Calculated properties

When CdIn₄Sb₄S [I4̄, No. 82] is calculated with r2SCAN+rVV10, the shear modulus is 20 GPa and the Young's modulus is 52 GPa.
When Y₃As₂Se [Immm, No. 71] is calculated with phonons alone in PBEsol, at 300 K, the mean free path of electrons at 300 K is 13.2 nm.